DFT results

When amorphous Si82Ta18 oxynitride with 36% N is calculated with r²SCAN (remark: a learned potential made the glass), the calculated electronic band gap taking tail states into account is 2.220 eV.
When amorphous Al0.61Si0.32Ti0.07O1.695 is calculated with HSE06 (remark: a learned potential made the glass), the calculated electronic band gap taking tail states into account is 4.785 eV.